Simulation summary

At the HSE06 ΔSCF on r2SCAN+rVV10 geometries level, a Si atom (in C4H13N2Si; bonded to H and 2 N, and to O of the surface) of the adsorbed product of the step O-H* + SiH(NMe2)3 → O-SiH(NMe2)2* + HNMe2 on amorphous SiO2 surface at a coverage of 4.1 OH per nm² (coverage 0.69 per nm²) (remark: its lab check passed, but had no case like this; one small patch, and a learned potential made the glass; the surface is metastable, as it has a lower form; the product may have lower forms) shows a core-level Si 2p3/2 binding energy (from the vacuum level of the adsorbate-free surface, calibrated to one measured line) of 107.30 eV and a core-level Si 2p3/2 binding-energy shift (relative to the substrate's own line) of -1.61 eV.
According to r2SCAN+rVV10, o-HfO2 (Pca2₁, polar) ((111) film at +2% biaxial strain, uniform polarization reversal through the tetragonal structure) (remark: not checked against measurements; the tetragonal structure is no minimum here, so the path may pass by others) has a switching barrier of 68.7 meV per formula unit, a spontaneous polarization (half the charge switched along c) of 48.6 μC/cm² and a spontaneous polarization (normal to the film) of 27.7 μC/cm².
According to LAK on r2SCAN geometries, an O atom (bonded to 3 Ga; 2.93 Å from the defect) at an O vacancy holding two H (charge +2; as one H on metal and a hydroxyl; the missing O was bonded to 2 Ga and 1 Zn; nearest metals Ga at 1.8 Å, Zn at 1.9 Å, Ga at 2.4 Å, In at 2.8 Å and Zn at 3.6 Å) in amorphous InGaZnO4 (cooled at 270 K/ps) (remark: such values missed their lab check; a learned potential made the glass; includes a lasting rearrangement of the glass) has a quadrupole coupling C_Q of ¹⁷O of 6.13 MHz.
According to r2SCAN+rVV10//rev-vdW-DF2, the reaction Ru(CH3C(O)CHC(CH2)O)(acac)(CO)2* → Ru(acac)(CO)2* + CH3C(O)CHC(CH2)O* on Ru(10-11) (acac: acetylacetonate) (remark: the same calculation in rev-vdW-DF2 missed its lab check; close to its periodic image, so may depend on the cell's size) has an activation barrier from the adsorbed reactant of 0.49 eV.
At the rev-vdW-DF2//r2SCAN+rVV10 level, the etch step CHF3(g) → CHF2 (on 1 Si) + F (on 1 Si) (CHF3 breaking its C-F bond) on bare Si(100)-p(2×2) buckled-dimer surface (1.18 nm² cell) (remark: not checked against measurements) shows an activation barrier (from the adsorbed state) of 0.54 eV, a transition-state energy (relative to the separated reactants) of 0.32 eV, a reverse barrier of 2.81 eV and an overall barrier (largest rise from any state to a later one) of 0.54 eV.
At the r2SCAN+rVV10 level, bis(tert-butylimido)bis(dimethylamido)molybdenum adsorbed on a full inhibitor layer of ethanol (bound by EtOH → C2H5O* + ½ H2; 5.9 per nm²), less one molecule per cell, on bare Mo(110) (1.54 nm² cell) (remark: not checked against measurements; the reference layer relaxed to a lower form) shows a molecular adsorption energy (negative if bound) of -0.76 eV.
According to RPBE//rev-vdW-DF2, the surface reaction CH3CHCH_ads → CH3CCH_ads + H_ads on HfN(100), Hf/N termination (remark: not checked against measurements; the program warned about an electronic state) has a reaction energy (each species adsorbed separately) of 0.20 eV.